HfSn3Se2S6, free-standing 2D crystal by DFT-PBEsol (remark: doubtful: the cell and its end members may not have kept one structure) => energy of mixing from HfSn3Se8 and HfSn3S8 as such sheets 7.242 meV/atom